Simulation summary

LaNi5Al2 (space group I4/mmm) by PBEsol+SOC -> N(E) within ~0.2 eV of EF 0.427 states/eV per atom